## CaZrNi2Sb2 (space group R3m), (11-20) surface, 4.3 Å film
r²SCAN results
mean nearest-neighbour (NN) spacing: 2.495 angstrom
film thickness t from the outermost nuclear positions: 2.785 angstrom
minimum distance between any two atoms: 2.321 angstrom

## CaF2 (space group Fm-3m), (311) surface plane, thickness t = 8.2 Å
HISS results
computed energy gap: 8.24 eV
measured: bulk CaF2 (Fm-3m): band gap = 11.92 eV

## Nb4BaO6 (space group P4/mmm), B substituting for O (6-fold site), site fraction 1/24
GGA-PBEsol results
density of states within about 0.4 eV of the Fermi energy: 0.269 states/eV per atom

## Ga5InP5As (space group Cm), Se substituting for P (site 5 of 5), site fraction 1/15
r2SCAN+D3(BJ) results
substitution energy: 0.62 eV